Q: What does r2SCAN meta-GGA give for the (102) surface of Cu2BeSnSe4 (I-4) (ending in half a plane of Se over 2 Se, from the bulk band edges)?
A: The valence band maximum below the vacuum level is 5.4 eV.

Task: estimate the HSE06 hybrid DFT result for the (10-10) wurtzite aluminum phosphide surface (outermost layer AlP, subsurface AlP, from the bulk band edges).
Answer: valence band maximum below the vacuum level 6.1 eV

Q: What does r²SCAN+U give for the (0001) surface of CaMnTeO6 (P312) (ending in half a plane of Ca over 3 O, from the bulk band edges)?
A: The valence band maximum below the vacuum level is 5.3 eV.

Task: estimate the r²SCAN+rVV10 result for the (10-1) BS4SbSn surface (P2_1) (outermost layer Sn, subsurface S, from the bulk band edges).
Answer: valence band maximum below the vacuum level 5.5 eV

Q: What does HSE06 hybrid DFT give for the (001) O19Y2Zr8 surface (P-4m2) (outermost layer O, subsurface Zr, O and O, from the bulk band edges)?
A: The valence band maximum below the vacuum level is 8.4 eV.

Q: What does HSE06 hybrid DFT give for the (100) surface of CuCd2(PO4)2 (P-1) (ending in half a plane of Cu over O, from the bulk band edges)?
A: The valence band maximum below the vacuum level is 7.8 eV.

Q: What does HSE06 hybrid DFT give for the (111) Ge3O8Zn2 surface (C2/m) (outermost layer O, subsurface GeO, from the bulk band edges)?
A: The valence band maximum below the vacuum level is 8.3 eV.

Task: estimate the r²SCAN+rVV10 result for the (110) As2GeK2 surface (Ibam) (outermost layer K, subsurface As, from the bulk band edges).
Answer: valence band maximum below the vacuum level 2.3 eV